Computed values

Crystal, Symmetry, System, Theory, Remark, Result
amorphous In-Ga-Zn oxide (In:Ga:Zn = 1:1:2), -, "O atom (bonded to 2 In, 1 Ga and 1 Zn at 1.87 to 2.31 Å), defect-free, quenched sample 6", r2SCAN meta-GGA, such values missed their lab check; a learned potential made the glass, ¹⁷O QCC (C_Q) 3.31 MHz; EFG tensor asymmetry 0.30
Al2La, Fd-3m, Al on La's site paired with one La vacancy, DFT (PBEsol), the same calculation in r2SCAN missed its lab check on diffusion in compounds, effective E_f of the defect in stoichiometric material at 300 °C 2.97 eV
"H/Ge(001)-(2×1), H-covered everywhere but the reaction site", -, "reaction GeCl2(g) → GeCl2* (addition to dangling bonds; the Ge atom bridges the two sites) at the two atoms of one dimer (bare Ge and bare Ge), cell cross-section 2.56 nm² parallel to the surface", HSE06-D3(BJ)//r2SCAN+rVV10, not checked against measurements; one of the step's bonds has already formed, reactant adsorption energy (negative if bound) -1.41 eV
gaseous CdS⁻, -, "doublet, anion of: cadmium monosulfide", ωB97X-D3(BJ), -, ZPE correction 0.020 eV; harmonic wave number ν̃_harm 329 cm^-1
reaction SiN(CH3)2* → N(CH3)2* + Si* on Si-terminated PtSi(011) (axes b < a < c), -, -, harmonic transition-state theory on optB88-vdW//rev-vdW-DF2, the same calculation in rev-vdW-DF2 missed its lab check on barriers, "lg(k_fwd/s⁻¹) at 200 °C 11.3; lg(k_fwd/s⁻¹) at 300 °C 11.6; lg(k_fwd/s⁻¹) at 400 °C 11.8; log10 kb (s⁻¹ per site, unit coverages) at 300 °C 9.7"
cubic SiC, F4̄3m, "coherent twin interface on the (111) plane, rotation twin, 2% biaxial tensile strain in the plane", HSE06 on r2SCAN geometries, not checked against measurements, fault energy per unit area 4.7 mJ/m²
Ni on Zr's site in amorphous Ni50Zr50, -, mean over sites, RPBE on r2SCAN geometries, not checked against measurements; a learned potential made the glass; only 2 sites gave a value, E_f of the substitutional defect relative to bulk Ni and bulk Zr 0.15 eV
isolated slab with 6 metal-atom layers built from bulk non-polar Pbcn HfO₂ in the (010) orientation, -, "pristine surface, indexed using lattice parameters 4.9, 5.7 and 5.2 Å", one-shot HSE06 on r2SCAN+rVV10 orbitals and geometries, not checked against measurements; the k-mesh can miss a band edge, ionisation energy (mean of both faces) 8.08 eV; E_vac − E_CBM averaged over both faces 2.17 eV; calculated band gap (counting any surface states) 5.91 eV
a-InGaZnO₄ model prepared by cooling at 3 K/ps, -, "O atom (bonded to 1 In, 1 Ga and 2 Zn at 2.00 to 2.36 Å), no defects, quench #3", r2SCAN with semicore states, such values missed their lab check; a learned potential made the glass, ¹⁷O QCC (C_Q) 2.35 MHz
corundum-type Ga₂O₃, -, Nb_Ga center, DD-RSH-CAM, a further charge may be stable, highest stable charge state 2 e; lowest thermodynamically stable charge state 0.00 e
lead impurity at the CSL Σ5 (210)[001] symmetric tilt boundary in fcc aluminum, -, "replacing aluminum 2.9 Å from the grain-boundary plane, one solute atom for every 0.89 nm²", r2SCAN meta-GGA, this method missed its lab check, energy change on moving the solute from a substitutional site in bulk Al to the segregation site -0.25 eV
scission of surface-bound MoO(CH₂CHCHCH₂) into surface-bound MoO and CH₂CHCHCH₂ on Mo(110), -, -, r2SCAN+rVV10//rev-vdW-DF2, "the same calculation in rev-vdW-DF2 missed its lab check; close to its periodic image, so may depend on the cell's size", barrier height from the adsorbed reactant to the transition state 1.05 eV
gas-phase reaction CoI2 + H2 → CoHI + HI, -, -, CCSD(T)//PBE0-D3(BJ), not checked against measurements; spin-orbit coupling is treated only roughly, ΔrH(298 K) 165.5 kJ mol⁻¹
acac adlayer on Co/Si-terminated CoSi(100), -, "1.56 nm² cell, acac: acetylacetonate", r2SCAN+rVV10//rev-vdW-DF2, not checked against measurements; the energy of spin polarization is rev-vdW-DF2's; the slab's lower magnetic state isn't used, "E_f/adsorbate (mean) at 5.1 per nm², gas references CH₄, H₂O and H₂ 5.66 eV"
"fluorinated m-ZrO₂(1̄11), F areal density 18.0 × 10¹⁴ cm⁻²", -, "reaction Zr(OCH3)* + F* + Si(CH3)3(OCH3)(g) → Zr(OCH3)2* + SiF(CH3)3(g) at a top Zr atom (originally bonded to already come out onto the surface, 6.4 Å from its site, and has 6 F), 1.33 nm² cell of a rebuilt version of the surface", RPBE//r2SCAN+rVV10, "not checked against measurements; includes a rearrangement of the surface; the surface has many rebuilt forms, and lower ones may exist; the surface is metastable, as it has a lower form", energy of reaction for ligand uptake -0.05 eV
isolated neutral Te–Ba atom pair, -, "vs. Ecm, classical scattering on the repulsive part of V(r), lowest state found", scalar-relativistic ωB97M-V, not checked against measurements, momentum transfer cross-section σmt at a collision energy of 100 eV 6.56 Å²; momentum transfer cross-section σmt at a collision energy of 300 eV 4.00 Å²; momentum transfer cross-section σmt at a collision energy of 1000 eV 2.18 Å²; momentum transfer cross-section σmt at a collision energy of 3000 eV 1.15 Å²
O-vacancy defect near the interface of an amorphous Al₂O₃ film on amorphous InGa₃Zn₂O₈, -, "at a depth of 3.9 Å in amorphous InGa₃Zn₂O₈ from interface 2, with 2 Ga and 1 Zn nearest neighbors", HSE06 hybrid DFT, one site in one model; a lower structure may be missing; this method missed its lab check, "disproportionation energy U_eff for 2 D^q → D^(q+1) + D^(q−1), q = +1 -1.32 eV"
rupture of the Si–N bond of Si(OH)₃-NHSiH₃ (a molecular model of silicon nitride) by the OH⁻ anion together with the N(CH₃)₄⁺ cation in water, -, "associative reaction path, 1 M etchant as a preformed complex, 3 added explicit waters", PBE0-D3(BJ)/SMD//B3LYP-D4, this method missed its lab check, "reactant-complex free energy at 25 °C, referenced to the free reactants -23.2 kJ mol⁻¹; first transition-state free energy referenced to the reactants at infinite separation (silicon–oxygen bond formation, 25 °C) 34.6 kJ mol⁻¹; relative Gibbs energy of intermediate 1 (adduct, 25 °C, separated reactants = 0) 5.5 kJ mol⁻¹; G(TS2) − G(separated reactants) for H transfer at 25 °C 39.0 kJ mol⁻¹; ΔG of the second intermediate vs. separated reactants (adduct, 25 °C) 31.7 kJ mol⁻¹; G(product complex) − G(separated reactants) at 25 °C -43.9 kJ mol⁻¹"
"silicon (100) surface (2×1) whose dimers each carry one hydrogen atom and one OH group, with all the groups on the same side of the row", -, "Ta atom (bonded to 5 N, and to O of the surface) of intact adsorbed Ta(NMe2)5, θ = 0.85 nm⁻²", PBEsol ΔSCF on r2SCAN+rVV10 geometries, not checked against measurements; less sure for a transition metal in a compound, core-level Ta 4f7/2 binding-energy shift (relative to Ta bonded to 5 N in gaseous Ta(NMe2)5) -0.46 eV
tetragonal WSi₂ (tungsten silicide), I4/mmm, "freestanding 0.68-nm-thick (110)-oriented thin film, 3 ML, T = 300 K, I ∥ [11̄0]", RPBE on rescaled r2SCAN geometries, not checked against measurements, G_ball/W (ΔEF = -0.2 eV) 8.26 G₀/nm; G_ball/W (ΔEF = -0.1 eV) 8.09 G₀/nm; G_ball/W (ΔEF = +0.1 eV) 5.08 G₀/nm; G_ball/W (ΔEF = +0.2 eV) 3.90 G₀/nm
cubic Ta, Im3̄m, "v_Ta-Si_Ta associate, in the most stable geometry along its diffusion pathway", RPBE, a rival form or path lies close; the same calculation in PBEsol missed its lab check, relaxation volume ΔV_rel -14.1 Å³
α-quartz SiO₂, -, "Bi_Si center, total magnetic moment 0 μB for q = +1 and 1 μB for q = 0", DD-r2SCAN, such values missed their lab check, "vertical PL energy, conduction band electron captured by the defect at q = +1 5.34 eV; Franck-Condon photoionization energy for electron release from charge 0 8.50 eV; vertical emission energy for radiative capture of a hole by the defect in charge state 0 2.08 eV; vertical excitation energy from the VBM to the defect level, initial charge state +1 5.24 eV"
"dissociative electron ionisation of an isolated WHF₂ molecule giving neutral WF₂, H⁺ and 2 outgoing electrons", -, -, CCSD(T)//ωB97X-D3(BJ), not checked against measurements; a ground state's spin is unsure, thermodynamic threshold (T = 0 K) 16.11 eV
InGaZnO₄ (space group R3m) doped with 3.1×10²¹ cm⁻³ Sn on 25% of the In sites, -, "Ga and Zn on separate crystal planes, periodically arranged neutral dopants, cell fixed to the undoped r2SCAN one, spin-orbit interaction omitted", LAK on r2SCAN geometries, not checked against measurements, ΔEV on doping (host-core aligned) 0.019 eV; Bloch spectral weight of the VB edge 99 %; VBM weight on Sn 0.0 %; EC(doped) − EC(undoped) with the host cores aligned -0.259 eV; spectral weight retained by the conduction band edge 97 %; Sn-projected weight of the conduction-band edge 9.2 %